Computed values

Compound & Symmetry & Case & Functional & Remark & Result \\
\hline
uncoated NiAl(110) substrate & - & ordered monolayer of the thiol C6H5F9S (R-SH → RS* + ½ H2, R = 1H,1H,2H,2H-perfluorohexyl), 2.47 molecules/nm², 2 per cell & rev-vdW-DF2 & not checked against measurements & energy of reaction per attached molecule starting from the unfunctionalised substrate and the gas (negative if downhill) -1.52 eV; area-normalised energy of reaction between the uncoated substrate and the vapour (negative when exothermic) -3.8 eV/nm²; substrate workfunction (WF) before SAM deposition 4.89 eV \\
β-Si$_3$N$_4$ & #176 & Ge–Mg complex (Ge$_{Si}$–Mg$_{Si}$), q = -1, S = 1/2, approximate Cs symmetry & HSE06 hybrid DFT & - & spin population summed over all Ge atoms 0.00 electrons; spin population summed over all Mg atoms 0.00 electrons; spin population summed over all N atoms 1.00 electrons; spin population summed over all Si atoms 0.00 electrons \\